Simulation summary

α-cristobalite SiO2(101) slab bearing 4.9 single silanols (≡Si-OH) per square nanometer of surface, band of the rock of CH3 bonded to N (the 2nd highest in wavenumber of 3 such; 2 modes per cell) at the reacting site after the step O-SiMe3* + ZrCp(NMe2)3 → O-Zr(C5H5)(NMe2)2* + SiMe3(NMe2) (earlier: SiMe3(NMe2) binds at O-H and loses NMe2 as HNMe2), 1.6 nm² cell | rev-vdW-DF2 (remark: not checked against measurements; the product may have lower forms) | IR intensity per cell with the field normal to the surface 10 km/mol